Simulation summary

| Crystal | Case | Theory | Remark | Result | measured |
|---|---|---|---|---|---|
| NiSi2(110) contact to Si(110) with phosphorus substituted for silicon at the interface | 1.59×10¹⁴/cm² | HSE06 | a nearly equal site gives another shift; an idealized interface; the same calculation in r2SCAN failed its lab check | electron barrier height 0.12 eV; hole Schottky barrier height 1.03 eV | - |
| Si/Si0.1875Ge0.8125 heterojunction (substrate: Si(110)) | - | HSE06 with spin–orbit coupling | - | conduction band step from the first layer to the second layer 0.135 eV; valence band step from the second layer to the first layer -0.876 eV; calculated E_g(first layer) 1.123 eV; calculated E_g(second layer) 0.381 eV | - |
| film of In (101) on C (110) (diamond type) | - | r²SCAN+rVV10 | this method failed its lab check | reversible work per unit area to separate the interface into two free surfaces 2.54 J/m^2; work of adhesion (capped at twice the metal surface energy) 1.03 J/m^2; angle of contact 0 degrees | In on C (graphite): work of adhesion = 0.105 J/m² (liquid metal, contact angle) |
| Pm-3m SrTiO3(100) on I41/a BaMoO4(001) | - | r²SCAN+rVV10 with HSE06 band edges | - | valence band step from the substrate to the film 1.60 eV; conduction band step from the substrate to the film -0.59 eV | - |
| 2D heterostructure MoTeSe/WSSe | - | r²SCAN+rVV10 with HSE06 band edges | - | conduction band step from the bottom layer to the top layer -0.827 eV | - |
| Cmcm Al2TiO5(010) on I41/a SrMoO4(101) | - | r²SCAN+rVV10 with HSE06 band edges | - | valence band step from the substrate to the film -0.30 eV; conduction band step from the substrate to the film -0.76 eV | - |
| trigonal PtSe2 (0001) contact to rhombohedral AgScO2 (01-12) | - | r²SCAN+rVV10 with HSE06 band edges | this method failed a lab check: a barrier's change between two metals on one substrate | electron barrier height 2.19 eV; hole barrier height 1.33 eV | - |
| hexagonal Hf (0001) contact to cubic Li3Sb (111) | - | r²SCAN+rVV10 with HSE06 band edges | this method failed a lab check: a barrier's change between two metals on one substrate | electron barrier height -0.15 eV; hole barrier height 1.17 eV | - |
| crystalline Ir gate electrode on a-HfO2, with 4.5 O/nm² at the interface | - | r2SCAN | a learned potential made the glass; this method failed its lab check | metal gate effective work function 5.741 eV | - |
| Pt2Si–AlGaN2 (10-10) interface | - | r²SCAN with HSE06 band edges | this method failed its lab check | electron barrier height 1.12 eV; hole barrier height 3.06 eV | - |
| film of Ni (001) on rock salt-structured LiCl (001) | - | r²SCAN+rVV10 | - | separation between the metal and substrate slabs 2.35 angstrom | - |
| film of Pb (001) on GeO2 (101) (rutile type) | - | r²SCAN+rVV10 | - | separation between the metal and substrate slabs 1.96 angstrom | - |
| tetragonal InGaP2 (100) [zincblende (110)] on tetragonal Ga2AsP (100) [zincblende (110)] | - | r²SCAN+rVV10 with HSE06 band edges | not checked against measurements | valence band step from the substrate to the film -0.18 eV; conduction band step from the substrate to the film -0.16 eV | - |
| film of K (110) on rock salt-structured ZrC (110) | - | r²SCAN+rVV10 | - | separation between the metal and substrate slabs 2.43 angstrom | - |
| In0.5Al0.5As0.9375P0.0625/InAs0.3125P0.6875 heterojunction (substrate: InP(001)) | - | HSE06 with spin–orbit coupling | - | conduction band step from the first layer to the second layer -0.405 eV; valence band step from the second layer to the first layer -0.045 eV; calculated E_g(first layer) 1.471 eV; calculated E_g(second layer) 1.020 eV | - |
| rock-salt NiO (100) deposited on cubic Ge (100) | - | r²SCAN+rVV10 | - | work per unit area to separate the interface into two free surfaces 1.11 J/m^2; shortest film–substrate distance 2.40 angstrom; interface dipole -0.18 eV | - |
| tetragonal BaZrN2 (001) deposited on cubic BP (100) | - | r²SCAN+rVV10 | - | work per unit area to separate the interface into two free surfaces 1.31 J/m^2; shortest film–substrate distance 1.37 angstrom | - |
| rhombohedral As (0001) deposited on trigonal CdAs2O6 (10-11) | - | r²SCAN+rVV10 | this method failed a lab check: work of separation | work per unit area to separate the interface into two free surfaces 0.47 J/m^2 | - |
| bilayer TiNbS4 | - | r²SCAN+rVV10 | this method failed a lab check: work of separation | energy per unit area required to separate the layers 0.347 J/m^2 | - |
| cubic PbSe (100) on hexagonal Sc2O2S (0001) | - | r²SCAN+rVV10 with HSE06 band edges | - | valence band step from the substrate to the film 1.44 eV | - |
| GaSb/GaP0.125Sb0.875 heterojunction (substrate: GaSb(001)) | - | HSE06 with spin–orbit coupling | - | conduction band step from the first layer to the second layer -0.103 eV; valence band step from the second layer to the first layer 0.009 eV; calculated E_g(first layer) 0.589 eV; calculated E_g(second layer) 0.495 eV | - |
| a-LuTaO4/Ge | - | r2SCAN | a learned potential made the glass; this method failed its lab check | density of the dielectric 8.455 g/cm³; relative permittivity of the insulating film at optical frequencies 3.914 | - |
| a-Y0.8Pr0.2O1.5/MoS2 monolayer | - | r2SCAN | a learned potential made the glass; this method failed its lab check | density of the dielectric 5.183 g/cm³; relative permittivity of the insulating film at optical frequencies 3.825 | - |
| a-Al2O3/InGaSb2 | - | dielectric-dependent PBE0 | a learned potential made the glass; this method failed its lab check | calculated E_g,ins 7.250 eV | - |
| NiSi2–Si (001) interface | - | r2SCAN | - | interfacial energy σ 0.50 J/m^2 | - |
| Fdd2 TiP2S6(110) on Fm-3m SrTe(100) | - | r²SCAN+rVV10 with HSE06 band edges | - | valence band step from the substrate to the film -1.74 eV; conduction band step from the substrate to the film -1.61 eV | - |
| a-Ti0.7Nb0.3O1.56N0.39/GaN | - | r2SCAN | a learned potential made the glass | density of the dielectric 3.810 g/cm³; relative permittivity of the insulating film at optical frequencies 5.602 | - |
| film of Tl (0001) on C (001) (diamond type) | - | r²SCAN+rVV10 | this method failed its lab check | reversible work per unit area to separate the interface into two free surfaces 1.22 J/m^2; work of adhesion (capped at twice the metal surface energy) 0.94 J/m^2; angle of contact 0 degrees | - |
| Os(0001) on TiO2-ended BaTiO3(001) (cubic perovskite structure) | - | r²SCAN+rVV10 | - | separation between the metal and substrate slabs 2.06 angstrom | - |
| cubic HoTl (110) deposited on hexagonal TaB2 (10-11) | - | r²SCAN+rVV10 | - | work per unit area to separate the interface into two free surfaces 2.33 J/m^2; shortest film–substrate distance 2.46 angstrom; work function difference (film minus the substrate) -0.66 eV | - |
| AlB2-type YSi2 (10-11) deposited on h-YInO3 (11-20) | - | r²SCAN+rVV10 | - | shortest film–substrate distance 1.71 angstrom; interface dipole 0.67 eV | - |
| tetragonal MgAs4 (100) on cubic Cu3NbS4 (110) | - | r²SCAN+rVV10 with HSE06 band edges | - | valence band step from the substrate to the film 0.41 eV; conduction band step from the substrate to the film -0.76 eV | - |